Simulation summary

formula	symmetry	system	functional	remark	result
dzharkenite (FeSe2)	-	bromine incorporated on the selenium sublattice (Br_Se), in the growth that favours it most	r2SCAN with HSE06 band edges	-	formation energy with Fermi level at valence band top (charge +1) 0.72 eV; formation energy with Fermi level at valence band top (charge 0) 2.20 eV; formation energy with Fermi level at valence band top (charge -1) 4.38 eV
rhombohedral Sb2SeS2	R-3m, #166	vacant selenium site (Va_Se), in the growth that favours it most	r2SCAN+rVV10 with HSE06 band edges	further charges may be stable	formation energy with Fermi level at valence band top (charge +2) -1.39 eV; formation energy with Fermi level at valence band top (charge 0) 0.09 eV
Ag4HgGe2S7	Cc	N on S's site, site 4a at 0.24 0.17 0.86, in the growth that favours it most	r2SCAN with HSE06 band edges	-	formation energy with Fermi level at valence band top (charge 0) 3.05 eV; formation energy with Fermi level at valence band top (charge -1) 3.14 eV
Mg6SeS5	C2/m	interstitial H, in the growth that favours it most	r2SCAN with HSE06 band edges	-	formation energy with Fermi level at valence band top (charge +1) 0.27 eV; formation energy with Fermi level at valence band top (charge -1) 5.57 eV
trigonal Ba2CaTe3	P-3m1, #164	interstitial tellurium (Te_i), in the growth that favours it most	r2SCAN+rVV10 with HSE06 band edges	-	formation energy with Fermi level at valence band top (charge +2) 0.55 eV; formation energy with Fermi level at valence band top (charge +1) 0.61 eV; formation energy with Fermi level at valence band top (charge 0) 0.82 eV
trigonal MgZnSe2	P3m1, #156	fluorine incorporated on the selenium sublattice (F_Se), site 1b at 1/3 2/3 0.13, in the growth that favours it most	r2SCAN+rVV10 with HSE06 band edges	-	formation energy with Fermi level at valence band top (charge +1) -0.51 eV; formation energy with Fermi level at valence band top (charge 0) 2.08 eV; formation energy with Fermi level at valence band top (charge -1) 4.42 eV
β-HgS	F-43m	S on Hg's site, in the growth that favours it most	r2SCAN+rVV10 with HSE06 band edges	further charges may be stable	formation energy with Fermi level at valence band top (charge +2) 0.79 eV; formation energy with Fermi level at valence band top (charge +1) 0.93 eV; formation energy with Fermi level at valence band top (charge 0) 1.22 eV
orthorhombic Ca4(CN2)N2	Pnma, #62	magnesium incorporated on the calcium sublattice (Mg_Ca), site 4c at 0.11 0.25 0.17, in the growth that favours it most	r2SCAN with HSE06 band edges	-	formation energy with Fermi level at valence band top (charge 0) 0.10 eV